{"compound": "clean Mo(110) surface", "system": "surface Mo atom (bonded to 10 Mo, and to F and Si of the adsorbate; level with the adsorbate-free surface's top heavy atom) beside intact adsorbed SiF2, coverage 0.89 per nm²", "method": "r2SCAN+rVV10", "shortest Mo–Mo bond length [Å]": 2.66, "longest Mo–Mo bond [Å]": 3.18, "molybdenum–fluorine bond distance to the adsorbate [Å]": 2.40, "molybdenum–silicon bond distance to the adsorbate [Å]": 2.74}